[LAK on r2SCAN geometries] melt-quenched amorphous InGaZnO4 (quench rate 270 K/ps), Zn atom (bonded to 5 O at 1.93 to 2.27 Å), defect-free, melt-quenched sample 4 (remark: such values missed their lab check; a learned potential made the glass): ⁶⁷Zn NQCC (C_Q) = 24.3 MHz